Calculated properties

AgCo2 (P-3m1, no. 164) by HSE06 hybrid DFT -> electronic density of states near the Fermi level (within about 0.2 eV) 0.205 states/eV per atom, spin polarization near the Fermi level 5.52 %, maximum local spin moment 2.229 μB
Zr6C5 (C2/m), (110) surface, 9.5 Å film by DFT (PBEsol) -> electronic density of states near the Fermi level (within about 0.2 eV) 0.399 states/eV per atom